Compound & Symmetry & Functional & Result \\
\hline
(112) Hf$_2$Ru$_4$SnSi surface & P4/mmm & r²SCAN & surface energy 2.21 J m-2 \\
aluminium titanate & Cc & HSE06 & calculated lowest direct bandgap 5.05 eV \\